DFT results

CaYSeS (space group P4mm)
functional: optB88-vdW
volume: 23 A^3/atom

BaBiCuTe₃ (space group Cmcm)
functional: PET-OMAD-S (machine-learned potential)
volume: 31 A^3/atom

LiIn₃As₂S₂ (space group P4̄m2)
functional: r²SCAN
volume: 25 A^3/atom

Ti₇CoCu₈ (space group Pmm2), +1.5% [001] uniaxial strain
functional: MACE-MPA-0 (machine-learned potential)
volume: 14 A^3/atom

Cs3MnCl5 (space group I4/mcm)
functional: r²SCAN+rVV10
net magnetic moment μ: 0.6 Bohr magnetons per atom

Ga4Al4Sb5As3 (space group P3m1), -2.25% biaxial strain in the (11-20) plane
functional: PET-MAD-S 1.6+D3(BJ) (machine-learned potential)
volume: 26 A^3/atom

SrCaCu2As2 (space group P-3m1), -0.75% uniaxial strain along [0001]
functional: PET-OMAD-S (machine-learned potential)
total energy per atom referenced to zero strain: 0.253 meV per atom
longitudinal stress in uniaxial tension (+) or compression (−): -0.519 GPa

CuNCO (space group P2₁/m), +1.5% biaxial strain parallel to (001)
functional: G0W0+BSE
EB of the lowest-lying direct exciton: 1.361 eV
lowest dipole-allowed exciton energy: 4.407 eV
real part of the complex refractive index at 589 nm with excitonic effects: 1.908

TiNiCu₂ (space group F4̄3m)
functional: HSE
formation energy per atom: -0.1 eV atom⁻¹

SrAg₂C₂O₆ (space group P3̄)
functional: MGGAC
average electron effective mass: 0.66 m_e

Ag₄Cl₂IBr (space group C2)
functional: HSE
volume: 31 A^3/atom

Mn2N (space group P-31m)
functional: MACE-MPA-0 (machine-learned potential)
Voigt–Reuss–Hill shear modulus: 81.62 GPa
isotropic Young's modulus in the Voigt–Reuss–Hill (VRH) scheme: 193.0 GPa
C11: 208.8 GPa
C12: 49.76 GPa
C13: 48.05 GPa
C33: 202.6 GPa

Sn2TiO4 (space group P42/mbc), +4.5% biaxial strain in the (001) plane, other dimensions held
functional: GGA-PBEsol
average electron effective mass: 1.04 m_e

Sn4Hg3PbSe2Te6 (space group Pm)
functional: GGA-PBEsol
avg. NN distance at the Hg site (6 neighbors): 3.033 angstrom

Sr₂Pd₃CdBi₄ (space group P4̄m2)
functional: r²SCAN+SOC
remark: doubtful
near-Fermi-level density of states (DOS, window half-width ≈ 0.2 eV): 0.343 states/eV per atom

Co2GaGe (space group Fm-3m), +0.75% uniaxial strain along [111]
functional: PET-OMat-S (machine-learned potential)
total energy per atom referenced to zero strain: 0.287 meV per atom
longitudinal stress in uniaxial tension (+) or compression (−): 0.978 GPa